Mn-Al-Sn compound Mn4Al3Sn (P4/nmm) / r2SCAN / cell volume per atom 16 Å³ per atom
K3NaSn4O6 (R3) / HSE06 / enthalpy of formation -1.4 eV atom⁻¹
Y8AlSi2O16(AsO4) (P1) / r2SCAN / enthalpy of formation -3.5 eV atom⁻¹
Th2PO2 (P-3m1) / PBEsol / cell volume per atom 18 Å³ per atom
thorium hafnium nitride ThHf2N2 (R-3m), (01-18) facet / r2SCAN / workfunction 2.8 eV
Co-Ni-Pb compound CoNi6Pb (P4/nmm) / r2SCAN / crystal density 9.74 g/cm^3 / energy above the convex hull of competing phases 63 meV/atom / cohesive energy of the solid 4.38 eV atom⁻¹ / N(E_F) 1.07 per eV per atom
Ca3CdZnAs2S2 (R-3m) / r²SCAN+rVV10 / net spin moment 0.0 Bohr magnetons per atom
LiNd3CuHf(SO4)4(TeO3)4 (P1) / r²SCAN+U (remark: 4f moments left out; the magnetic order is undecided) / net spin moment 0.0 Bohr magnetons per atom
scandium zirconium cobalt silicide ScZrCo2Si2 (Pmc21) / r2SCAN / crystal density 5.82 g/cm^3 / energy above the convex hull of competing phases -1 meV/atom / cohesive energy of the solid 5.55 eV atom⁻¹ / N(E_F) 0.24 per eV per atom
cobalt aluminum boride Co2AlB2 (I41/amd) / r2SCAN / cell volume per atom 9 Å³ per atom
gadolinium silver magnesium selenide GdAgMg14Se16 (Fmm2) / r2SCAN (remark: the magnetic order is undecided) / net spin moment 0.0 Bohr magnetons per atom
aluminum antimonide Al16Sb19 (R3) / r²SCAN+rVV10 / elastic shear modulus 28 GPa / elastic modulus 72 GPa
Th-Co compound ThCo3 (Cmcm), no spin / r2SCAN / enthalpy of formation 0.2 eV atom⁻¹
niobium vanadium silicide NbV2Si (P42/mmc) / r2SCAN / elastic shear modulus 87 GPa / elastic modulus 228 GPa
molybdenum zinc silicide Mo3ZnSi5 (P6122) / r2SCAN / crystal density 6.72 g/cm^3 / cohesive energy of the solid 4.99 eV atom⁻¹ / N(E_F) 0.421 per eV per atom
Ti4Pt15Bi (R-3m) / r2SCAN / crystal density 17.40 g/cm^3 / energy above the convex hull of competing phases 17 meV/atom / cohesive energy of the solid 6.07 eV atom⁻¹ / N(E_F) 0.36 per eV per atom